Computed values

According to GGA-PBEsol, the lanthanum overlayer separated from the (110) surface of InP by 3 planes of MgS has a work of separation of 1.21 J/m^2.
At the GGA-PBE level, the NbN electrode on a bilayer dielectric of 2.5-nm-thick HfO2 and 0.4-nm-thick SiO2 with 3 nitrogen atom(s) in the oxygen plane and 4 rhenium atom(s) in the contact plane shows a work of separation of 6.24 J/m^2.
At the GGA-PBEsol level, TiC on 1.8 nm HfO2 and 0.7 nm SiO2, oxygen plane with 3 C shows a work of separation of 8.90 J/m^2.
According to GGA-PBE, the TaC/2.5 nm HfO2/0.5 nm SiO2 gate stack with 3 N in the O layer has a work of separation of 6.47 J/m^2.
At the GGA-PBE level, TiN/HfO2 (1.8 nm)/SiO2 (0.7 nm) with 1 Al in the cap plane and 3 N in the oxygen plane shows a work of separation of 7.03 J/m^2.
According to LDA, the type-B CoSi2/Si interface at a doping concentration of 1.9 × 10²⁰ cm⁻³ has a work of separation of 3.24 J/m^2, a depth at which the Fermi level lies in the slab's own bands of 0.00 eV, a log10 specific contact resistivity, n-type of -8.72 Ω cm² and a log₁₀ ρc (p-type) of -8.90 Ω cm².
At the GGA-PBEsol level, the Y3Si5/Si interface with 1/3 ML Sn in plane 1 and a doping concentration of 2.5 × 10²⁰ cm⁻³ shows a work of separation of 2.80 J/m^2.
According to GGA-PBE, the Σ5(210) grain boundary in copper with co-segregated boron and zirconium has a work of separation of 3.02 J/m^2, a ΔE_seg of -1.68 eV per solute, an E_seg of the least bound solute of -1.93 eV and an expansion normal to the grain boundary of 1.02 Å.
According to GGA-PBEsol, NiSi2/Si (type A, doping 2.5 × 10²⁰ cm⁻³) has a work of separation of 2.60 J/m^2 and a depth at which the Fermi level lies in the slab's own bands of 0.00 eV.
According to GGA-PBE, the Σ5(310) grain boundary in copper with co-segregated boron and vanadium has a work of separation of 2.94 J/m^2, a ΔE_seg of -1.13 eV per solute, an embrittling potency of -0.362 eV per solute and an E_seg of the least bound solute of -0.934 eV.
At the PBEsol rigid separation level, the HfN/2.4 nm HfO2/0.5 nm SiO2 gate stack with 2 N in the O layer shows a work of separation of 6.14 J/m^2.
At the PBE level, the Zr3Si5/Si interface with 2/3 ML Ga in plane 1 and a doping concentration of 3 × 10²⁰ cm⁻³ shows a work of separation of 2.59 J/m^2, a depth at which the Fermi level lies in the slab's own bands of 0.00 eV, a log10 specific contact resistivity, n-type of -9.24 Ω cm² and a log₁₀ ρc (p-type) of -8.73 Ω cm².
According to GGA-PBE, Ni Σ5(100) twist with two B has a work of separation of 4.12 J/m^2, a ΔE_seg of -1.52 eV per solute, an embrittling potency of -0.689 eV per solute and an E_seg of the least bound solute of -1.30 eV.
According to GGA-PBE, Mo Σ3(111) with B has a work of separation of 4.55 J/m^2, a ΔE_seg of -2.60 eV per solute, an embrittling potency of -0.933 eV per solute and an E_seg of the least bound solute of -2.60 eV.